DFT results

Mn substituting for Al at the Σ7 (321)[-111] symmetric tilt grain boundary in CsCl-type RuAl, one solute atom per 1.00 nm² / RPBE (remark: not checked against measurements) / energy of the solute at its most stable segregation site minus that on a substitutional site in bulk RuAl -0.01 eV
substitutional Co on Al sites at the RuAl(110)/3C-SiC(111) interface (Si-terminated SiC), one solute atom per 1.64 nm², matched at 13:20 surface cells, rotated by 16.1°, SiC strained by 0.8% and -1.3% / DFT (PBEsol) (remark: not checked against measurements; an idealized interface, with no sites tried inside the SiC) / energy of the solute at its most stable segregation site minus that on a substitutional site in bulk RuAl -0.83 eV
Mo on the Al site at the coincidence interface between RuAl(110) and Ta-terminated TaN(0001) in the WC structure, one solute atom per 1.51 nm², matched at 6:10 surface cells, rotated by 24.7°, TaN strained by 1.6% and -0.5% / DFT (PBEsol) (remark: not checked against measurements; an idealized interface, with no sites tried inside the TaN) / energy of the solute at its most stable segregation site minus that on a substitutional site in bulk RuAl 0.06 eV